Simulation summary

| Crystal | Theory | Singlet–triplet splitting E(T) − E(S) [kJ/mol] |
|---|---|---|
| gaseous RhCl3(CO)2 | PBE0-D3(BJ)//ωB97X-D3(BJ) | 41.4 |